DFT results

wurtzite GaN [P63mc], In on Ga's site next to Zn on Ga's site, charge 0, spin 1/2, about Cs symmetry, nucleus: Ga with 4 N at 1.93 to 1.96 Å, 1.95 Å from the atom with the most spin, mean of 2 alike by PBEsol on HSE06 geometries (remark: the isotropic part lacks core polarization) => ⁶⁹Ga isotropic hyperfine coupling -37.5 MHz, Ga-69 dipolar hyperfine constant A_dip (A∥ = A_iso + 2A_dip) 1.55 MHz